Task: estimate the r2SCAN+rVV10 result for the reaction benzotriazole → C6H4N3* + H* (by N-H scission, opening one of the surface's Si-O bonds) on amorphous SiO2 film surface with an areal OH density of 4.1/nm² (surface cell area 1.45 nm²) (remark: one patch of a glass that a learned potential made; the slab has a lower form).
Answer: Bader charge on the reacting Si atom in the transition state 3.30 e, Bader charge on the reacting O atom in the transition state -1.55 e and Bader charge on the reacting H atom in the transition state 0.59 e